Calculated properties

Formula & Space group & Functional & Mean atomic volume [Å^3/atom] \\
\hline
Zr3TiPt2N & Fd-3m & r2SCAN meta-GGA & 16.5 \\
cobalt iridium antimonide CoIrSb$_{6}$ & Pmmn & r2SCAN meta-GGA & 24.4 \\
titanium tantalum boride TiTaB$_{2}$ & P2$_{1}$/m & r2SCAN meta-GGA & 10.9 \\
potassium barium copper oxide K$_{7}$Ba$_{5}$Cu$_{7}$O$_{12}$ & C2/m & r²SCAN+U & 19.7 \\